First-principles data

* isolated AlN(0001) slab of 7 cation planes built from the P6_3mc wurtzite phase, 2×2 cell, 3 OH⁻ on the positive face and 3 H⁺ on the negative face, 1 Sc substituting Al per 33 Å² cell, dopants in the middle layers: r²SCAN+rVV10 (remark: not checked against measurements) mean change on doping in the bond vectors of cation layer 7 (counted from the polarization's positive face) 0.00 Å